DFT results

We ran DFT-r2SCAN on Cd2ScTaO6 in P2_1/c, #14 and found that its modulus of rigidity is 84 GPa and its Young's modulus of elasticity is 220 GPa.
We ran DFT-r2SCAN on strontium indium oxide (SrIn2O4) in Fd-3m, #227 and found that its modulus of rigidity is 31 GPa and its Young's modulus of elasticity is 86 GPa.
We ran DFT-r2SCAN on monoclinic lanthanum orthotantalate and found that its modulus of rigidity is 60 GPa and its Young's modulus of elasticity is 157 GPa.
We ran DFT-r2SCAN on Mo4Ni3Al5B4 in I-4m2, #119 and found that its modulus of rigidity is 121.8 GPa and its Young's modulus of elasticity is 308 GPa.
When Ba2Mg2SeS3 in C2/m is calculated with r²SCAN+rVV10, the modulus of rigidity is 23.3 GPa and the Young's modulus of elasticity is 59.9 GPa.
We ran r²SCAN+rVV10 on Na2MgGeS4 in Pc and found that its modulus of rigidity is 17.9 GPa and its Young's modulus of elasticity is 44 GPa.
When Na2ThF6 in P321, #150 is calculated with DFT-r2SCAN, the modulus of rigidity is 29.1 GPa and the Young's modulus of elasticity is 74.7 GPa.
We ran DFT-r2SCAN on EuHfZr2N4 in R3m and found that its modulus of rigidity is 146.3 GPa and its Young's modulus of elasticity is 357 GPa.